Calculated properties

Calculations on Bi₂Ca₁₅Sr₃Te₁₆ (#1) (far configuration) with r2SCAN yield a calculated widest gap near the Fermi level of 1.042 eV and a calculated gap between filled and empty levels of 0.085 eV. With BEEF-vdW, we obtain for full-Heusler SnNi₂Zr (110) (d_slab = 11.0 Å) a surface energy of 1.54 J/m2. With r2SCAN, we obtain for a S atom occupying a P lattice site in Zn₂Si₂PAs₃ (#5) (1 out of 4) a lattice constant a of 12.26 Å, a lattice constant b of 5.512 Å, a lattice constant c of 5.579 Å, a mean distance from the doped site to its 4 nearest neighbours of 2.406 Å and a change in volume per atom of 0.345 %. With LDA, we obtain for Os₂PuSi₂ (100) (#139) (d_slab = 8.2 Å) a work function of 4.65 eV.